DFT results

With GGA-PBEsol, we obtain for a two-dimensional crystal of WS2 (uniaxially strained in-plane by -0.75%, normal to a shortest lattice vector) an E_strained − E_unstrained of 0.698 meV per atom and a σ_2D (uniaxial, tensile positive) of -1.067 N/m.